Calculated properties

Pu2C3-type Ce2C3 was studied in r²SCAN, where its occupation n_5d per Ce atom equals 2.1, its occupied Ce 5d band centre relative to E_F equals -3.04 eV, its occupation n_4f per Ce atom equals 1.0, its occupied Ce 4f band centre relative to E_F equals -0.63 eV, its occupation n_2p per C atom equals 2.9 and its occupied C 2p band centre relative to E_F equals -3.95 eV.

MgGa2S4 in R-3m was studied in r2SCAN+rVV10, where its occupation n_4s per Ga atom equals 1.0, its gallium 4s band centre (filled states only, valence band top at zero) equals -7.99 eV, its occupation n_4p per Ga atom equals 1.6, its occupation n_3p per S atom equals 4.8 and its sulfur 3p band centre (filled states only, valence band top at zero) equals -2.73 eV.

ordered Ba2.5Sr2.5Bi3 in Amm2 was studied in r2SCAN+rVV10, where its occupation n_5p per Ba atom equals 6.0, its occupied Ba 5p band centre relative to E_F equals -14.25 eV, its occupation n_6s per Bi atom equals 1.8, its occupied Bi 6s band centre relative to E_F equals -10.42 eV, its occupation n_6p per Bi atom equals 4.9 and its occupied Bi 6p band centre relative to E_F equals -1.93 eV.

Th2AmAs3 in Immm was studied in r2SCAN+rVV10, where its occupation n_6d per Th atom equals 2.6, its occupation n_5f per Th atom equals 0.5, its occupied Th 5f band centre relative to E_F equals -2.11 eV, its occupation n_6d per Am atom equals 1.9, its occupation n_5f per Am atom equals 6.7 and its occupied Am 5f band centre relative to E_F equals -0.62 eV.

BaCeAlS4 in P21/m was studied in r2SCAN+rVV10, where its occupation n_5p per Ba atom equals 6.0, its barium 5p band centre (filled states only, valence band top at zero) equals -13.36 eV, its occupation n_5d per Ce atom equals 1.7, its occupation n_4f per Ce atom equals 1.2, its cerium 4f band centre (filled states only, valence band top at zero) equals -0.25 eV and its occupation n_3p per Al atom equals 1.7.

La2YbRhO6 in P2_1/c was studied in r²SCAN, where its occupation n_4f per Yb atom equals 13.1, its ytterbium 4f band centre (filled states only, valence band top at zero) equals -1.64 eV, its occupation n_4d per Rh atom equals 7.3, its rhodium 4d band centre (filled states only, valence band top at zero) equals -2.25 eV, its occupation n_2p per O atom equals 4.8 and its oxygen 2p band centre (filled states only, valence band top at zero) equals -3.42 eV.

Within r²SCAN, La2Rh2Al3 in C2/m is found to have an occupation n_5d per La atom of 2.2, an occupied La 5d band centre relative to E_F of -2.26 eV, an occupation n_4f per La atom of 0.2, an occupied La 4f band centre relative to E_F of -1.72 eV, an occupation n_4d per Rh atom of 8.4 and an occupied Rh 4d band centre relative to E_F of -2.75 eV.

SmPdPb in P-62m was studied in r²SCAN, where its occupation n_5d per Sm atom equals 2.1, its occupied Sm 5d band centre relative to E_F equals -2.30 eV, its occupation n_4d per Pd atom equals 9.3, its occupied Pd 4d band centre relative to E_F equals -3.35 eV, its occupation n_6s per Pb atom equals 1.5 and its occupied Pb 6s band centre relative to E_F equals -9.07 eV.

Y3Rh7Si4 in C2/m was studied in r²SCAN, where its occupation n_4d per Y atom equals 2.1, its occupied Y 4d band centre relative to E_F equals -2.89 eV, its occupation n_4d per Rh atom equals 8.4, its occupied Rh 4d band centre relative to E_F equals -2.79 eV, its occupation n_3p per Si atom equals 2.7 and its occupied Si 3p band centre relative to E_F equals -3.83 eV.

Within r2SCAN+rVV10, CsGeI3 in C2/m is found to have an occupation n_5p per Cs atom of 6.0, a cesium 5p band centre (filled states only, valence band top at zero) of -8.59 eV, an occupation n_4s per Ge atom of 2.0, a germanium 4s band centre (filled states only, valence band top at zero) of -6.92 eV, an occupation n_4p per Ge atom of 1.9 and an occupation n_5p per I atom of 5.3.

Within r2SCAN+rVV10, LaIn2Sb in P4/mmm is found to have an occupation n_5d per La atom of 2.4, an occupied La 5d band centre relative to E_F of -2.68 eV, an occupation n_4f per La atom of 0.2, an occupied La 4f band centre relative to E_F of -1.23 eV, an occupation n_5s per In atom of 1.3 and an occupied In 5s band centre relative to E_F of -5.03 eV.

La2Pd5Ge in I4mm was studied in r²SCAN, where its occupation n_5d per La atom equals 1.9, its occupied La 5d band centre relative to E_F equals -2.99 eV, its occupation n_4f per La atom equals 0.2, its occupied La 4f band centre relative to E_F equals -2.43 eV, its occupation n_4d per Pd atom equals 9.3 and its occupied Pd 4d band centre relative to E_F equals -3.10 eV.

Within r²SCAN, Rb2AgNbO4 in I-4 is found to have an occupation n_2p per O atom of 5.0 and an oxygen 2p band centre (filled states only, valence band top at zero) of -2.71 eV.

AgZn7Ga4 in P-3m1 was studied in r²SCAN, where its occupation n_4d per Ag atom equals 9.9, its occupied Ag 4d band centre relative to E_F equals -5.25 eV, its occupation n_3d per Zn atom equals 10, its occupied Zn 3d band centre relative to E_F equals -7.83 eV, its occupation n_4s per Ga atom equals 1.4 and its occupied Ga 4s band centre relative to E_F equals -6.05 eV.

ScTiPt2 in Pmma was studied in r²SCAN, where its occupation n_3d per Sc atom equals 1.8, its occupied Sc 3d band centre relative to E_F equals -2.62 eV, its occupation n_3d per Ti atom equals 2.8, its occupied Ti 3d band centre relative to E_F equals -2.45 eV, its occupation n_5d per Pt atom equals 8.9 and its occupied Pt 5d band centre relative to E_F equals -4.03 eV.

LaPdAl6 in P4/mmm was studied in r²SCAN, where its occupation n_5d per La atom equals 2.2, its occupied La 5d band centre relative to E_F equals -2.48 eV, its occupation n_4f per La atom equals 0.2, its occupied La 4f band centre relative to E_F equals -1.42 eV, its occupation n_4d per Pd atom equals 9.3 and its occupied Pd 4d band centre relative to E_F equals -4.53 eV.

SrSnSe2 in P21/m was studied in r2SCAN+rVV10, where its occupation n_5s per Sn atom equals 1.9, its tin 5s band centre (filled states only, valence band top at zero) equals -6.02 eV, its occupation n_5p per Sn atom equals 1.7, its occupation n_4p per Se atom equals 5.0 and its selenium 4p band centre (filled states only, valence band top at zero) equals -2.77 eV.

hexagonal La2O2S in P-3m1 was studied in r²SCAN, where its occupation n_3p per S atom equals 4.7 and its sulfur 3p band centre (filled states only, valence band top at zero) equals -0.91 eV.

Within r²SCAN, La11Co4Ga9 in Cmmm is found to have an occupation n_5d per La atom of 2.3, an occupied La 5d band centre relative to E_F of -1.95 eV, an occupation n_4f per La atom of 0.2, an occupied La 4f band centre relative to E_F of -1.12 eV, an occupation n_3d per Co atom of 7.9 and an occupied Co 3d band centre relative to E_F of -1.35 eV.

Within r²SCAN, IrAsSe in Pbca is found to have an occupation n_5d per Ir atom of 7.9, an iridium 5d band centre (filled states only, valence band top at zero) of -2.72 eV, an occupation n_4s per As atom of 1.7, an arsenic 4s band centre (filled states only, valence band top at zero) of -11.08 eV, an occupation n_4p per As atom of 3.3 and an arsenic 4p band centre (filled states only, valence band top at zero) of -3.78 eV.

Within r²SCAN, Ta4ZnGeC2 in P-6m2 is found to have an occupation n_5d per Ta atom of 4.0, an occupied Ta 5d band centre relative to E_F of -3.52 eV, an occupation n_3d per Zn atom of 9.9, an occupied Zn 3d band centre relative to E_F of -7.05 eV, an occupation n_4s per Ge atom of 1.3 and an occupied Ge 4s band centre relative to E_F of -9.43 eV.

K2S3O6 in Pnma was studied in r²SCAN, where its occupation n_3p per K atom equals 6.0, its potassium 3p band centre (filled states only, valence band top at zero) equals -11.79 eV, its occupation n_3p per S atom equals 2.4, its sulfur 3p band centre (filled states only, valence band top at zero) equals -4.25 eV, its occupation n_2p per O atom equals 4.9 and its oxygen 2p band centre (filled states only, valence band top at zero) equals -3.53 eV.

C10H19N2O4P in P2_1 was studied in r2SCAN+rVV10, where its occupation n_2p per O atom equals 4.6, its oxygen 2p band centre (filled states only, valence band top at zero) equals -3.51 eV, its occupation n_2p per N atom equals 4.1 and its nitrogen 2p band centre (filled states only, valence band top at zero) equals -3.89 eV.

Sr2Au4GaGe3 in P-4m2 was studied in r²SCAN, where its occupation n_5d per Au atom equals 9.6, its occupied Au 5d band centre relative to E_F equals -5.12 eV, its occupation n_4s per Ga atom equals 1.5, its occupied Ga 4s band centre relative to E_F equals -6.19 eV, its occupation n_4p per Ga atom equals 2.4 and its occupied Ga 4p band centre relative to E_F equals -3.21 eV.